diffusion of the pair of substitutional Mn and a vacancy on Si sites along the (110) twin boundary in MnP-type NiSi
functional: r²SCAN
remark: not checked against measurements
segregation energy from the same defect in bulk NiSi (negative if bound): -1.31 eV